We ran DFT-r2SCAN on Au5Cu2(100) surface (C2/c) (12.6 Å thick) and found that its theoretical band gap E_g is 0.00 eV.

When NiTa2S6 (C2/m) is calculated with r²SCAN+D3(BJ), the theoretical band gap E_g is 0.00 eV.